Calculated properties

| Compound | System | Theory | Remark | Change in adsorption energy from the clean surface (positive if weaker) [eV] |
|---|---|---|---|---|
| NH$_{2}$ on Ru(0001) + 3.1 Me-amd/nm² precoverage | 1.59 nm² cell, Me-amd: N,N'-dimethylacetamidinate | optB88-vdW//rev-vdW-DF2 | the same calculation in rev-vdW-DF2 missed its lab check on clean surfaces; the clean surface's cell may differ in width | 0.26 |
| Mo((CH3)3CN)2Cl2 adsorbed on Mo(110) precovered with 14.3 Al per nm² | simulation cell of 1.75 nm² in the surface plane | rev-vdW-DF2 | this method missed its lab check on clean surfaces; an adsorbed state may be short-lived; it may split as it lands; the clean surface was searched harder than the layer | 2.96 |
| Ir(MeCp)(chd) adsorbed on Ir(211) precovered with 7.7 O per nm² | 1.82 nm² cell, chd: 1,3-cyclohexadiene | r2SCAN+rVV10//rev-vdW-DF2 | the same calculation in rev-vdW-DF2 missed its lab check on clean surfaces; an adsorbate's ring lies on the surface, and has nearly left its metal; an adsorbed state may be short-lived; it binds differently on the clean surface | 2.57 |
| atomic B adsorbed on Rh(111) precovered with 23.5 B per nm² | 1.57 nm² cell | rev-vdW-DF2 | this method missed its lab check on clean surfaces; the surface itself rearranges; the layer has a lower arrangement that the search missed; the search may have missed a lower arrangement of the layer; the clean surface's cell may differ in width | -0.24 |